compound; system; method; remark; infrared intensity per cell for polarization perpendicular to the surface [km/mol]
OH-terminated amorphous SiO2 (4.1 OH nm⁻²); band of the symmetric C-H stretch of CH3 bonded to O (2 modes per cell) at the reacting site after the step O-H* + Si(nPr)(OMe)3 → O-Si(nPr)(OMe)2* + MeOH, in-plane cell area of 1.5 nm²; DFT-PBEsol; "not checked against measurements; one small patch, and a learned potential made the glass; the product may have lower forms"; 41